First-principles data

Task: estimate the DFT-HSE06 result for Ca<sub>2</sub>CdO<sub>3</sub> (space group No. 63).
Answer: formation energy from the elements -2.30 eV/atom

Task: estimate the DFT-r2SCAN result for a neutral nitrogen monovacancy in CaBN (space group No. 63).
Answer: net magnetic moment of the vacancy supercell relative to the pristine supercell 0.00 Bohr magnetons